Relaxed structures from a DFT study of Al(CH3CH(CH2)CH3)(CH2CHCH2) adsorbed on Al-terminated NiAl(100)

They can include metastable forms and reference structures, such as a clean host or a free molecule. Learned potentials proposed many of the starting structures, and made any amorphous part.

A slab (Al49C7H14Ni36), relaxed in rev-vdW-DF2 with the first 48 atoms held:
106
Lattice="10.3862 0 0 -3.9947 9.5872 0 0 0 27.5" pbc="T T F"
Al 1.997 0.4 6
Al 5.992 1.198 6
Al -0.399 1.997 6
Al 3.595 2.796 6
Al 7.59 3.595 6
Al 1.198 4.394 6
Al 5.193 5.193 6
Al -1.198 5.992 6
Al 2.796 6.791 6
Al 6.791 7.59 6
Al 0.399 8.389 6
Al 4.394 9.188 6
Ni 0 0 7.44
Ni 3.995 0.799 7.44
Ni 7.989 1.598 7.44
Ni 1.598 2.397 7.44
Ni 5.593 3.196 7.44
Ni -0.799 3.995 7.44
Ni 3.196 4.794 7.44
Ni 7.19 5.593 7.44
Ni 0.799 6.392 7.44
Ni 4.794 7.19 7.44
Ni -1.598 7.989 7.44
Ni 2.397 8.788 7.44
Al 1.997 0.4 8.881
Al 5.992 1.198 8.881
Al -0.399 1.997 8.881
Al 3.595 2.796 8.881
Al 7.59 3.595 8.881
Al 1.198 4.394 8.881
Al 5.193 5.193 8.881
Al -1.198 5.992 8.881
Al 2.796 6.791 8.881
Al 6.791 7.59 8.881
Al 0.399 8.389 8.881
Al 4.394 9.188 8.881
Ni 0 0 10.321
Ni 3.995 0.799 10.321
Ni 7.989 1.598 10.321
Ni 1.598 2.397 10.321
Ni 5.593 3.196 10.321
Ni -0.799 3.995 10.321
Ni 3.196 4.794 10.321
Ni 7.19 5.593 10.321
Ni 0.799 6.392 10.321
Ni 4.794 7.19 10.321
Ni -1.598 7.989 10.321
Ni 2.397 8.788 10.321
Al 1.997 0.379 11.776
Al 5.973 1.189 11.769
Al -0.41 2.03 11.752
Al 3.603 2.758 11.758
Al 7.598 3.619 11.774
Al 1.2 4.405 11.79
Al 5.231 5.201 11.759
Al -1.197 5.998 11.787
Al 2.788 6.787 11.784
Al 6.813 7.596 11.775
Al 0.391 8.38 11.783
Al 4.362 9.184 11.751
Ni 3.25 4.758 13.14
Ni 10.296 0.058 13.188
Ni 7.978 1.605 13.165
Ni 1.568 2.385 13.193
Ni 5.598 3.199 13.247
Ni 4.804 7.218 13.199
Ni 3.988 0.716 13.323
Ni -0.762 4.062 13.297
Ni 7.257 5.627 13.332
Ni 0.78 6.396 13.256
Ni -1.536 7.949 13.313
Ni 2.343 8.75 13.266
Al 1.923 0.391 14.574
Al 6.017 1.209 14.585
Al -0.428 2.031 14.6
Al 3.569 2.769 14.555
Al 7.595 3.566 14.592
Al 5.201 5.22 14.574
Al 6.775 7.666 14.575
Al 4.344 9.199 14.596
Al 1.293 4.357 14.718
Al 2.852 6.745 14.651
Al -1.169 5.97 14.826
Al 0.438 8.368 14.824
C -1.096 6.141 16.838
C 0.313 8.238 16.839
H 4.735 4.838 16.885
Al 1.852 5.752 16.947
H -1.996 6.744 17.101
H -0.587 8.842 17.105
H -1.252 5.14 17.28
H 1.179 8.762 17.283
C 0.172 6.807 17.371
H 3.346 2.82 17.51
H 5.098 2.538 17.716
C 4.493 4.627 17.968
C 4.24 3.126 18.082
C 3.248 5.439 18.343
H 6.624 4.459 18.439
H 0.15 6.823 18.484
H 5.964 6.104 18.62
H 3.542 6.467 18.634
C 5.739 5.035 18.757
H 4.067 2.848 19.135
H 2.778 4.999 19.244
H 5.586 4.857 19.834

A slab (Al49C7H14Ni36), relaxed in rev-vdW-DF2 with the first 48 atoms held:
106
Lattice="10.3862 0 0 -3.9947 9.5872 0 0 0 27.5" pbc="T T F"
Al 1.997 0.4 6
Al 5.992 1.198 6
Al -0.399 1.997 6
Al 3.595 2.796 6
Al 7.59 3.595 6
Al 1.198 4.394 6
Al 5.193 5.193 6
Al -1.198 5.992 6
Al 2.796 6.791 6
Al 6.791 7.59 6
Al 0.399 8.389 6
Al 4.394 9.188 6
Ni 0 0 7.44
Ni 3.995 0.799 7.44
Ni 7.989 1.598 7.44
Ni 1.598 2.397 7.44
Ni 5.593 3.196 7.44
Ni -0.799 3.995 7.44
Ni 3.196 4.794 7.44
Ni 7.19 5.593 7.44
Ni 0.799 6.392 7.44
Ni 4.794 7.19 7.44
Ni -1.598 7.989 7.44
Ni 2.397 8.788 7.44
Al 1.997 0.4 8.881
Al 5.992 1.198 8.881
Al -0.399 1.997 8.881
Al 3.595 2.796 8.881
Al 7.59 3.595 8.881
Al 1.198 4.394 8.881
Al 5.193 5.193 8.881
Al -1.198 5.992 8.881
Al 2.796 6.791 8.881
Al 6.791 7.59 8.881
Al 0.399 8.389 8.881
Al 4.394 9.188 8.881
Ni 0 0 10.321
Ni 3.995 0.799 10.321
Ni 7.989 1.598 10.321
Ni 1.598 2.397 10.321
Ni 5.593 3.196 10.321
Ni -0.799 3.995 10.321
Ni 3.196 4.794 10.321
Ni 7.19 5.593 10.321
Ni 0.799 6.392 10.321
Ni 4.794 7.19 10.321
Ni -1.598 7.989 10.321
Ni 2.397 8.788 10.321
Al 7.586 3.602 11.738
Al 1.227 4.393 11.736
Al 2.004 0.403 11.803
Al 6 1.173 11.775
Al -0.371 1.988 11.758
Al 3.61 2.765 11.791
Al 5.167 5.186 11.77
Al -1.22 6.028 11.751
Al 2.798 6.778 11.769
Al 6.775 7.628 11.788
Al 0.382 8.392 11.782
Al 4.391 9.188 11.778
Ni -0.767 4.025 13.056
Ni 7.164 5.594 13.146
Ni 8.048 1.659 13.168
Ni 5.645 3.158 13.223
Ni 0.779 6.372 13.151
Ni -0.023 0.081 13.318
Ni 4.061 0.706 13.344
Ni 1.589 2.457 13.258
Ni 3.155 4.763 13.277
Ni 4.741 7.191 13.269
Ni -1.608 7.998 13.334
Ni 2.353 8.706 13.254
Al 1.995 0.457 14.621
Al 6.088 1.175 14.591
Al 3.64 2.766 14.604
Al 7.633 3.63 14.609
Al 5.217 5.161 14.588
Al -1.281 5.946 14.623
Al 6.745 7.585 14.604
Al 4.353 9.23 14.597
Al -0.423 2.094 14.708
Al 1.146 4.45 14.679
Al 2.812 6.756 14.699
Al 0.38 8.279 14.78
Al -0.845 4.082 16.54
C 1.973 6.54 16.538
C 0.914 7.665 16.643
C 1.422 5.101 16.687
H 2.245 4.396 16.918
H 1.368 8.542 17.137
H 2.74 6.671 17.326
H 0.044 7.367 17.259
H 0.785 5.065 17.594
H 1.122 2.238 17.771
H 9.162 1.514 18.136
C -1.216 3.65 18.448
H 8.074 3.751 18.56
C 0.74 2.07 18.793
C -0.781 2.231 18.858
H 1.051 1.06 19.099
H -0.769 4.392 19.136
H 1.237 2.794 19.461
H 7.988 1.946 20.299
C 9.084 1.867 20.252
H 9.365 0.839 20.529
H -0.883 2.548 21.011

A slab (Al49C7H14Ni36), relaxed in rev-vdW-DF2 with the first 48 atoms held:
106
Lattice="10.3862 0 0 -3.9947 9.5872 0 0 0 27.5" pbc="T T F"
Al 1.997 0.4 6
Al 5.992 1.198 6
Al -0.399 1.997 6
Al 3.595 2.796 6
Al 7.59 3.595 6
Al 1.198 4.394 6
Al 5.193 5.193 6
Al -1.198 5.992 6
Al 2.796 6.791 6
Al 6.791 7.59 6
Al 0.399 8.389 6
Al 4.394 9.188 6
Ni 0 0 7.44
Ni 3.995 0.799 7.44
Ni 7.989 1.598 7.44
Ni 1.598 2.397 7.44
Ni 5.593 3.196 7.44
Ni -0.799 3.995 7.44
Ni 3.196 4.794 7.44
Ni 7.19 5.593 7.44
Ni 0.799 6.392 7.44
Ni 4.794 7.19 7.44
Ni -1.598 7.989 7.44
Ni 2.397 8.788 7.44
Al 1.997 0.4 8.881
Al 5.992 1.198 8.881
Al -0.399 1.997 8.881
Al 3.595 2.796 8.881
Al 7.59 3.595 8.881
Al 1.198 4.394 8.881
Al 5.193 5.193 8.881
Al -1.198 5.992 8.881
Al 2.796 6.791 8.881
Al 6.791 7.59 8.881
Al 0.399 8.389 8.881
Al 4.394 9.188 8.881
Ni 0 0 10.321
Ni 3.995 0.799 10.321
Ni 7.989 1.598 10.321
Ni 1.598 2.397 10.321
Ni 5.593 3.196 10.321
Ni -0.799 3.995 10.321
Ni 3.196 4.794 10.321
Ni 7.19 5.593 10.321
Ni 0.799 6.392 10.321
Ni 4.794 7.19 10.321
Ni -1.598 7.989 10.321
Ni 2.397 8.788 10.321
Al 1.995 0.383 11.774
Al 5.975 1.183 11.769
Al -0.407 2.03 11.754
Al 3.603 2.763 11.758
Al 7.598 3.617 11.77
Al 1.201 4.404 11.788
Al 5.227 5.199 11.757
Al -1.194 6 11.782
Al 2.788 6.785 11.788
Al 6.806 7.598 11.774
Al 0.394 8.382 11.782
Al 4.361 9.182 11.754
Ni 10.293 0.062 13.194
Ni 7.981 1.603 13.169
Ni 1.573 2.392 13.207
Ni 5.605 3.187 13.239
Ni 3.24 4.764 13.153
Ni 4.789 7.215 13.207
Ni 3.989 0.721 13.317
Ni -0.766 4.063 13.281
Ni 7.261 5.628 13.317
Ni 0.788 6.399 13.254
Ni -1.543 7.953 13.298
Ni 2.346 8.732 13.279
Al 5.21 5.215 14.549
Al 1.923 0.389 14.565
Al 6.019 1.202 14.584
Al -0.427 2.04 14.602
Al 3.581 2.772 14.55
Al 7.598 3.569 14.584
Al 6.773 7.663 14.565
Al 4.344 9.197 14.602
Al 1.278 4.367 14.714
Al 2.852 6.73 14.712
Al -1.171 5.973 14.81
Al 0.428 8.371 14.81
C -1.124 6.156 16.822
C 0.277 8.258 16.822
Al 1.807 5.726 16.999
H 3.555 3.002 17.13
H 5.001 5.191 17.113
H -2.032 6.758 17.068
H -0.629 8.863 17.067
H -1.281 5.159 17.273
H 1.136 8.787 17.274
C 0.135 6.834 17.357
C 3.783 2.922 18.214
C 5.172 5.024 18.198
H 4.688 2.302 18.317
H 6.098 4.435 18.3
H 0.111 6.851 18.47
H 5.339 6.016 18.646
H 2.938 2.386 18.674
C 2.69 5.158 18.706
C 3.967 4.315 18.813
H 2.837 6.119 19.239
H 1.869 4.654 19.254
H 4.197 4.171 19.889

A slab (Al49C7H14Ni36), relaxed in rev-vdW-DF2 with the first 48 atoms held:
106
Lattice="10.3862 0 0 -3.9947 9.5872 0 0 0 27.5" pbc="T T F"
Al 1.997 0.4 6
Al 5.992 1.198 6
Al -0.399 1.997 6
Al 3.595 2.796 6
Al 7.59 3.595 6
Al 1.198 4.394 6
Al 5.193 5.193 6
Al -1.198 5.992 6
Al 2.796 6.791 6
Al 6.791 7.59 6
Al 0.399 8.389 6
Al 4.394 9.188 6
Ni 0 0 7.44
Ni 3.995 0.799 7.44
Ni 7.989 1.598 7.44
Ni 1.598 2.397 7.44
Ni 5.593 3.196 7.44
Ni -0.799 3.995 7.44
Ni 3.196 4.794 7.44
Ni 7.19 5.593 7.44
Ni 0.799 6.392 7.44
Ni 4.794 7.19 7.44
Ni -1.598 7.989 7.44
Ni 2.397 8.788 7.44
Al 1.997 0.4 8.881
Al 5.992 1.198 8.881
Al -0.399 1.997 8.881
Al 3.595 2.796 8.881
Al 7.59 3.595 8.881
Al 1.198 4.394 8.881
Al 5.193 5.193 8.881
Al -1.198 5.992 8.881
Al 2.796 6.791 8.881
Al 6.791 7.59 8.881
Al 0.399 8.389 8.881
Al 4.394 9.188 8.881
Ni 0 0 10.321
Ni 3.995 0.799 10.321
Ni 7.989 1.598 10.321
Ni 1.598 2.397 10.321
Ni 5.593 3.196 10.321
Ni -0.799 3.995 10.321
Ni 3.196 4.794 10.321
Ni 7.19 5.593 10.321
Ni 0.799 6.392 10.321
Ni 4.794 7.19 10.321
Ni -1.598 7.989 10.321
Ni 2.397 8.788 10.321
Al 7.584 3.596 11.74
Al 4.406 9.162 11.736
Al 1.996 0.393 11.805
Al 5.95 1.205 11.751
Al -0.379 1.976 11.759
Al 3.552 2.795 11.788
Al 1.195 4.395 11.779
Al 5.191 5.221 11.768
Al -1.171 5.993 11.776
Al 2.81 6.795 11.768
Al 6.826 7.59 11.791
Al 0.391 8.406 11.782
Ni 7.974 1.556 13.054
Ni 5.577 3.221 13.143
Ni -0.833 3.913 13.182
Ni 7.246 5.561 13.219
Ni 2.409 8.813 13.151
Ni 3.983 0.805 13.338
Ni 1.511 2.384 13.327
Ni 3.179 4.843 13.263
Ni 0.861 6.466 13.25
Ni 4.807 7.243 13.276
Ni -1.483 7.965 13.343
Ni 6.329 9.571 13.258
Al 1.942 0.377 14.624
Al 6.009 1.294 14.62
Al 3.583 2.843 14.605
Al 7.568 3.548 14.61
Al 1.149 4.42 14.589
Al 5.233 5.186 14.587
Al -1.138 5.916 14.589
Al 6.838 7.561 14.604
Al -0.502 1.974 14.712
Al 2.836 6.787 14.699
Al 4.319 9.22 14.689
Al 0.498 8.449 14.782
Al 7.902 1.65 16.55
C 2.714 7.636 16.541
C 1.27 8.187 16.645
C 3.834 8.694 16.684
H 4.801 8.205 16.915
H 0.631 7.433 17.139
H 2.884 6.877 17.329
H 1.214 9.104 17.261
H -0.084 3.293 17.577
H 3.626 9.308 17.582
H -0.037 0.735 17.998
C 7.91 2.091 18.5
H 7.363 3.05 18.576
C -0.317 3.424 18.649
H -0.891 4.358 18.752
H 7.29 1.348 19.035
C -0.278 0.939 19.058
C 9.284 2.223 19.184
H 0.638 3.547 19.183
H 9.563 0.067 19.452
H 0.675 1.019 19.603
H 9.109 2.399 20.264

A slab (Al49C7H14Ni36), relaxed in rev-vdW-DF2 with the first 48 atoms held:
106
Lattice="10.3862 0 0 -3.9947 9.5872 0 0 0 27.5" pbc="T T F"
Al 1.997 0.4 6
Al 5.992 1.198 6
Al -0.399 1.997 6
Al 3.595 2.796 6
Al 7.59 3.595 6
Al 1.198 4.394 6
Al 5.193 5.193 6
Al -1.198 5.992 6
Al 2.796 6.791 6
Al 6.791 7.59 6
Al 0.399 8.389 6
Al 4.394 9.188 6
Ni 0 0 7.44
Ni 3.995 0.799 7.44
Ni 7.989 1.598 7.44
Ni 1.598 2.397 7.44
Ni 5.593 3.196 7.44
Ni -0.799 3.995 7.44
Ni 3.196 4.794 7.44
Ni 7.19 5.593 7.44
Ni 0.799 6.392 7.44
Ni 4.794 7.19 7.44
Ni -1.598 7.989 7.44
Ni 2.397 8.788 7.44
Al 1.997 0.4 8.881
Al 5.992 1.198 8.881
Al -0.399 1.997 8.881
Al 3.595 2.796 8.881
Al 7.59 3.595 8.881
Al 1.198 4.394 8.881
Al 5.193 5.193 8.881
Al -1.198 5.992 8.881
Al 2.796 6.791 8.881
Al 6.791 7.59 8.881
Al 0.399 8.389 8.881
Al 4.394 9.188 8.881
Ni 0 0 10.321
Ni 3.995 0.799 10.321
Ni 7.989 1.598 10.321
Ni 1.598 2.397 10.321
Ni 5.593 3.196 10.321
Ni -0.799 3.995 10.321
Ni 3.196 4.794 10.321
Ni 7.19 5.593 10.321
Ni 0.799 6.392 10.321
Ni 4.794 7.19 10.321
Ni -1.598 7.989 10.321
Ni 2.397 8.788 10.321
Al 1.991 0.44 11.757
Al 6 1.167 11.753
Al -0.379 2.014 11.773
Al 3.594 2.818 11.777
Al 7.624 3.597 11.752
Al 1.205 4.397 11.787
Al 5.172 5.184 11.775
Al -1.19 5.998 11.787
Al 2.793 6.78 11.782
Al 6.751 7.582 11.764
Al 0.399 8.381 11.788
Al 4.392 9.166 11.77
Ni -1.655 8.03 13.135
Ni -0.002 0.006 13.237
Ni 4.011 0.821 13.216
Ni 8.005 1.588 13.171
Ni 5.684 3.136 13.19
Ni 7.182 5.566 13.185
Ni 0.816 6.376 13.25
Ni 1.605 2.473 13.341
Ni -0.749 4.05 13.288
Ni 3.132 4.839 13.316
Ni 4.725 7.151 13.321
Ni 2.388 8.72 13.268
Al 2.011 0.411 14.567
Al 6.028 1.155 14.592
Al -0.428 1.992 14.59
Al 3.674 2.818 14.572
Al 7.635 3.59 14.597
Al 5.216 5.123 14.577
Al 6.778 7.559 14.59
Al 4.402 9.208 14.595
Al -1.268 6.065 14.686
Al 0.34 8.42 14.656
Al 1.16 4.418 14.83
Al 2.763 6.818 14.826
H 2.052 0.031 16.813
C 1.261 4.564 16.844
C 2.666 6.66 16.843
Al -0.212 7.157 16.93
H 2.159 3.966 17.125
H 3.562 6.056 17.118
H 0.389 4.04 17.276
H 2.824 7.663 17.281
C 1.391 5.994 17.373
H 4.317 0.606 17.696
H 3.165 1.948 17.937
C -1.752 9.551 17.93
C 3.401 0.911 18.229
H 0.697 1.466 18.305
H -2.31 7.489 18.338
C -1.39 8.097 18.254
H -3.892 9.37 18.314
H 1.413 5.98 18.486
C 0.947 0.431 18.593
H -0.907 8.06 19.249
H 3.622 0.908 19.309
H 1.048 0.399 19.691
